Simulation summary

formula, system, functional, remark, result
N2H4(ads) → 2 NH2(ads) on Ir(211) with 12.8 preadsorbed F atoms per nm², 1.09 nm² surface supercell, harmonic transition-state theory on optB88-vdW//rev-vdW-DF2, "the same calculation in rev-vdW-DF2 missed its lab check on clean surfaces' barriers; the layer rearranges into a higher form than its reference, and a lower one may exist", "log10 of the forward rate constant in s⁻¹ (200 °C) -0.4; log10 of the forward rate constant in s⁻¹ (300 °C) 2.1; log10 of the forward rate constant in s⁻¹ (400 °C) 3.9; log10 of the backward rate constant in s⁻¹ (300 °C, per site at unit coverages) 1.5"
amorphous oxide of In and Ga in the atomic ratio 1:5, "O atom (of a hydroxyl; neighbours Ga at 1.86 Å (which has 4 O), In at 2.32 Å (4 O); H at 0.989 Å; 0.99 Å from the defect) at interstitial H (charge -1; as a hydroxyl; nearest metals Ga at 2.4 Å, In at 2.6 Å, Ga at 2.7 Å, Ga at 2.9 Å and Ga at 2.9 Å)", r2SCAN ΔSCF, "a learned potential made the glass; metals trap two of the electrons, and in HSE06 such forms are almost never as stable as charge +1; without the cell's charged background, about 0.2 eV higher per unit of positive charge", core-level O 1s binding-energy shift (relative to its element's mean in the defect-free film) 0.89 eV
GaSb-I, "gallium-on-antimony antisite (Ga_{Sb}), most stable configuration of each charge state", HSE06, the spin is unsure; not checked against measurements, change in formation energy at a hydrostatic volume change of +1.5% (charge 0) -4 meV; change in formation energy at +1% strain under uniaxial stress along [110] in the most favourable orientation (charge 0) -20 meV
(0001) face of beta-Si3N4 bearing 6.0 NH2 and 6.0 NH species per square nanometre, "adsorbed product of the step N-H* + SiH(NMe2)3 → N-Si(NMe2)3* + H2, at a coverage of 0.67/nm²", r2SCAN on r2SCAN+rVV10 geometries, the product may have lower forms, shift of the vacuum level by the adsorbate (relative to the adsorbate-free surface) 0.08 eV
gaseous PH2(OH), name: hydroxyphosphine, binary-encounter-Bethe (BEB) theory on Hartree-Fock orbitals with an ωB97M-V threshold, this method missed its lab check, peak total electron-impact ionization cross section 5.80 Å²
Ge(100)-2×1 saturated with one OH and one H per dimer (OH groups aligned on one side of the row), "band of the Ge-O stretch of O bonded to Ge and Hf (mixed with the Hf-O stretch of O bonded to Ge and Hf; one mode per cell) at the reacting site after the step O-H* + HfCl4 → O-HfCl3* + HCl, 1.3 nm² supercell", r2SCAN+rVV10, not checked against measurements; the product may have lower forms, "infrared intensity (per cell, field normal to the surface) 1.0 km/mol"
CH2OH adsorbed on the MeCp-precovered Rh(211) surface (1.7 MeCp/nm²), 1.78 nm² surface supercell, rev-vdW-DF2, the layer has a lower arrangement that the search missed, net Bader charge on the adsorbate -0.12 e; work function change on adsorption -0.03 eV; highest harmonic wavenumber of the adsorbate 3201 cm-1
hexagonal BN, "carbon–vacancy complex (C_{N}–V_{B}), at the measured lattice, charge -1, spin 1/2, about C1 symmetry, nucleus: C with 2 B at 1.56 to 1.69 Å and 1 N at 1.59 Å, part of the defect and with the most spin", r2SCAN on HSE06 geometries, "a lower, rearranged state exists; in a test radical the isotropic part was over 25% off the all-electron value", isotropic ¹³C hyperfine coupling a 129 MHz; axial ¹³C hyperfine coupling b (A∥ = a + 2b) 59.8 MHz